DFT results

[DFT-r2SCAN] SrLa₂F₈ (space group Cm, No. 8): highest polar LO phonon frequency = 457 cm-1